First-principles data

Crystal, System, Theory, Remark, Result
Al substituting for Cu at the coincidence interface of Al-terminated θ-CuAl2(001) with N-terminated WC-type TaN(0001), "antisite coverage of 1 per 1.08 nm², lattice matching 3:15 (surface cells), θ = 15°, ε(TaN) = 0.1%, -3.7%", r2SCAN meta-GGA, "not checked against measurements; an idealized interface, with no sites tried inside the TaN", "E_seg at the most stable segregation site, relative to a substitutional site in bulk CuAl2 (negative if bound) -0.73 eV"
Zn substituting for Al at the Σ5 (310)[001] symmetric tilt grain boundary in θ-CuAl2, "substituting on the most compressed Al site, one solute atom per 0.91 nm²", r2SCAN meta-GGA, not checked against measurements, "bulk-to-segregation-site energy difference for the solute, substitutional in bulk CuAl2 as reference (negative = exothermic segregation) -0.23 eV"